Nb6PdGa [Pm-3], neutral C interstitial (C_i), vs. pure elements, 32 atoms/cell | DFT-HSE06 (remark: doubtful: it includes the strain energy of another functional's geometry) | formation energy 0.55 eV
Mg4Pd3 [R-3], neutral Pd antisite on the Mg site (Pd_Mg) (next to 7 Mg and 7 Pd), Mg-rich case, periodic cell with 28 atoms | SOGGA | formation energy 1.73 eV
Sn2GeTe4 [P-1], neutral Ge vacancy (V_Ge), vs. pure elements, 35 atoms/cell | r2SCAN+rVV10+SOC (remark: doubtful: it includes the strain energy of another functional's geometry) | formation energy 0.12 eV
InGaN2 [Amm2], neutral In-on-Ga antisite (site 1 of 2), 32-atom cell, from the pure elements | DFT (LDA) (remark: doubtful: it includes the strain energy of another functional's geometry) | formation energy 1.11 eV